- Ni$_{2}$AgSn in #225: r2SCAN mean atomic volume 14.3 Å³/atom
- PbCdTe$_{2}$ in #115: PBE theoretical minimum direct energy gap 1.210 eV
- A15 Cr$_{3}$Ge, in the Cr$_{3}$Si lattice: PBEsol (remark: without LO-TO splitting) highest Γ-point phonon frequency 357 cm^-1
- MnFeCoNi$_{9}$ in #38: LDA density of states within about 0.4 eV of the Fermi energy 1.159 states/eV per atom, DOS spin polarization near E$_{F}$ -42.68 %, maximum site-projected spin moment 3.009 Bohr magnetons
- Ti$_{4}$In$_{2}$CO in #164, -1.5% biaxial strain parallel to (0001), zero out-of-plane strain: PBEsol density of states within about 0.2 eV of the Fermi energy 0.513 states/eV per atom, E(ε) − E(0) 7.192 meV per atom, average in-plane stress (σ$_{xx}$ + σ$_{yy}$)/2 (tensile > 0) -5.325 GPa
- Hf$_{3}$S$_{4}$Se$_{2}$, two-dimensional (2D) nanosheet: PBE electron affinity χ 5.02 eV
- Cr$_{6}$InP$_{4}$ in #187: PBE heat of formation -0.31 eV atom⁻¹
- In$_{5}$Sc$_{3}$N$_{8}$ in #16: LDA reciprocal of the direction-averaged inverse hole effective mass 1.596 m_e
- CrVS$_{4}$ in #10, -4.5% biaxial strain parallel to (001), zero out-of-plane strain: PBE+D3(BJ) net spin moment 0.00 μB per atom
- SnBi$_{2}$Te$_{4}$, two-dimensional (2D) nanosheet, in the GeBi$_{2}$Te$_{4}$ lattice: MS2 electron affinity χ 4.05 eV
- TiNbCo4Al2 in P-4m2: PET-OMat-S (machine-learned potential) mean atomic volume 12.9 Å³/atom
- Pt3Li in Pm-3m: PET-OMAD-S (machine-learned potential) lowest Γ-point phonon frequency excluding acoustic modes (imaginary reported as negative) 123.8 cm^-1